First-principles data

Within PBEsol, NaLiHfZr3N6 (P3_112) is found to have a hydrogenic donor radius of 214.9 Å and a static relative permittivity εr screening a point charge of 176.9.